Simulation summary

According to r²SCAN, NiFeO(PO$_{4}$) [Pnma, #62] has a formation energy from the elements of -1.9 eV per atom.
At the r²SCAN level, Fe2NiPd [I4/mmm] shows a formation energy from the elements of -0.1 eV per atom.